First-principles data

| formula | symmetry | system | theory | remark | result |
|---|---|---|---|---|---|
| β-Ga2O3 | - | technetium substitutional on gallium, on Ga bonded to 4 O at 1.84 Å on average, magnetization 1 μB per cell at charge +3 and 2 μB per cell at charge +2, not the lowest-energy form at charge +2 | r2SCAN | such values missed their lab check | structural relaxation energy of the q = +3 state from the atomic positions of the q = +2 state 0.89 eV; Huang–Rhys S of the final charge state +3 after a vertical transition at the geometry of charge state +2 20; energy of the effective phonon mode at charge +3, 1D configuration coordinate for the +3/+2 transition 36 meV; structural relaxation energy of the q = +2 state from the atomic positions of the q = +3 state 1.00 eV; Huang–Rhys S of the final charge state +2 after a vertical transition at the geometry of charge state +3 22; energy of the effective phonon mode at charge +2, 1D configuration coordinate for the +3/+2 transition 38 meV |
| CF4 on amorphous Al2O3 (7.2 F per nm²) | - | intact molecule, surface coverage 0.90 nm^-2 | r2SCAN+rVV10 | one small patch, and a learned potential made the glass; the surface is metastable, as it has a lower form | energy cost of deforming the surface to its adsorbed geometry 0.05 eV; distortion energy of the adsorbate, E_dist,ads 0.06 eV; interaction energy between the deformed adsorbate and the deformed surface -0.53 eV; nonlocal vdW term of the adsorption energy -0.19 eV; zero-point vibrational energy difference upon adsorption 0.02 eV; highest harmonic vibrational frequency of the adsorbate 1310 cm⁻¹ |
| O at the coincidence interface of Cu(111) with O-terminated α-quartz SiO2(0001) | - | 1 solute per 0.66 nm², 4:1 surface unit cell match, twist angle 0°, SiO2 strain 2.8% and 2.8% | RPBE | the same calculation in r2SCAN missed its lab check; an idealized interface, with no sites tried inside the SiO2; the conductor would break within itself first; the bare oxygen-rich face may have a lower form | Rice-Wang change in cleavage work per impurity atom (negative when embrittling), impurity left on the Cu side of the cleaved interface -1.30 eV |
| the (22-41) twin boundary in WC-type TaN | - | - | PBEsol | not checked against measurements | γ_GB 3.079 J/m2 |
| CH3C(ads) → CH2C(ads) + H(ads) on the Ru(10-11) surface | - | - | r2SCAN+rVV10//rev-vdW-DF2 | not checked against measurements | ΔE_r (each adsorbed species calculated separately) -0.03 eV |
| α-quartz SiO2 | P3221 | Hf at the Si position (HfSi) | DD-RSH-CAM | spin-orbit coupling matters here, and is left out; less sure for a partly filled d or f shell; a charge may not be stable; the host's gap may be too wide | (+/0) charge transition level above the VBM 1.98 eV; (+/0) charge transition level below the CBM 8.95 eV |
| amorphous MoO3 with 4.1 OH per nm² (a model of molybdenum's native oxide) | - | reaction O-H* + HfI4 → O-HfI3* + HI, 1.46 nm² cell, gas at 10 Pa | transition-state theory on optB88-vdW//r2SCAN+rVV10 | not checked against measurements; a structure isn't fully relaxed; one patch of a glass that a learned potential made | Arrhenius activation energy for product desorption into the gas phase at 250 °C 0.41 eV; log10[k_des(product) (s⁻¹)] at 250 °C 11.2 |
| Te-doped Si3Ge (P-4m2, 1.5×10²¹ cm⁻³, 12.5% of Ge sites substituted) | - | ordered-alloy model without spin-orbit coupling, periodic arrangement of neutral dopant atoms, undoped bulk r2SCAN cell dimensions | LAK on r2SCAN geometries | not checked against measurements | unfolded-band spectral weight at k_F 66 %; Te-projected weight of the band at E_F 15 %; contribution of the replaced host atom to the band at the Fermi surface before doping 4.3 % |
| ZrO2 (polar orthorhombic, No. 29) doped with Y and Nb on 6.25% and 6.25% of the cation sites respectively | - | (001) film, biaxial strain ε = +2%, one quasi-random cation arrangement in a Zr28Y2Nb2O64 cell | r2SCAN+rVV10 | - | mass density ρ 5.839 g cm⁻³; effective polar phonon frequency ω_eff 277 cm⁻¹ |
| wurtzite ZnO | - | Re at the Zn position (ReZn) | r2SCAN | - | nearest-neighbor Re-O distance (charge state +4) 1.78 Å; displacement of Re from the lattice site in charge state +4 0.27 Å; nearest-neighbor Re-O distance (charge state +3) 1.87 Å; displacement of Re from the lattice site in charge state +3 0.29 Å |
| ALD surface step N2H4* + O* → NH2NH* + OH* on Mo(110) with 10.7 nm⁻² of preadsorbed O | - | slab area 1.12 × 10⁻¹⁴ cm² per cell | harmonic transition-state theory on r2SCAN+rVV10//rev-vdW-DF2 | the same calculation in rev-vdW-DF2 missed its lab check on clean surfaces' barriers; the layer has a lower arrangement that the search missed; the layer rearranges into a higher form than its reference, and a lower one may exist | log10 of the forward rate constant in s⁻¹ at 200 °C, per site at unit coverages -0.3; log10 of the forward rate constant in s⁻¹ at 300 °C, per site at unit coverages 1.9; log10 of the forward rate constant in s⁻¹ at 400 °C, per site at unit coverages 3.5; log10 k_b (s⁻¹ per site, unit coverages) at 300 °C -0.7 |
| InP | F-43m | oxygen replacing phosphorus at the intrinsic stacking fault on the (111) plane, q = +1, with respect to the same defect in the bulk on the polar fault's low-energy side | PBEsol on rescaled r2SCAN geometries (VASP) | not checked against measurements; uncertain by about 0.005 eV from the potential step across the fault | site energy E_site in hexagonal (ABA) stacking at a distance of 0.4 Å from the central plane of the fault in the anion-face direction 0.004 eV; segregation energy in a hexagonally stacked layer 3.0 Å from the fault centre towards the cation face -0.017 eV |